Q: What does r2SCAN+SOC give for the (100) surface of Hg2Zn3Se5 (Imm2) (8.2 Å film) (remark: doubtful: it includes the strain energy of another functional's geometry)?
A: The surface energy γ is 0.30 J/m2.

Task: estimate the HSE06 result for neutral B in an interstitial position (B_i) in TaSnSe2 (P6_3/mmc) (32-atom cell) (remark: doubtful: the cells may differ in a second way, such as a distortion that only some of them made, so their differences needn't come from the stated change).
Answer: electronic DOS in a window of about ±0.4 eV centered on the Fermi energy 0.171 states/eV per atom

Q: What does LDA give for vanadium at the Ti position in Ti2ZnN MAX phase (1 in 16) (remark: doubtful: it includes the strain energy of another functional's geometry)?
A: The substitution energy E_sub is 0.70 eV.

Q: What does PBEsol+DMFT give for Mn2FeSn (Cmcm)?
A: The theoretical electronic band gap is 0.00 eV.

Task: estimate the PBEsol result for In at the Ge position (In_Ge) (next to 3 Ge, 5 Mo and 2 Si) in Mo3Ge4Si2 (C2/m) (1 in 12).
Answer: electronic DOS in a window of about ±0.4 eV centered on the Fermi energy 0.259 states/eV per atom

Task: estimate the r²SCAN result for a neutral Cu vacancy (site 2 of 3) in YZr2Cu9 (R-3m) (36-atom cell, from the pure elements).
Answer: formation energy E_f 1.02 eV

Q: What does GAM give for ordered ZnS0.4Se0.2Te0.4(010) surface (Cm) (8.1 Å film)?
A: The electron affinity χ is 3.42 eV.

Q: What does optB86b-vdW give for Ag at the Ru position (Ag_Ru) (site 2 of 3) in Ru5Ni3 (P-6m2) (5% Ag)?
A: The electronic DOS in a window of about ±0.4 eV centered on the Fermi energy is 1.274 states/eV per atom.